Formula & Space group & Case & Functional & Remark & Energy relative to the ordered P2 structure [meV per atom] \\
\hline
TaNbMoSi6 & P2221 & P2221 order with 0% unlike pairs & LAK & doubtful: it includes the strain energy of another functional's geometry & -7.522 \\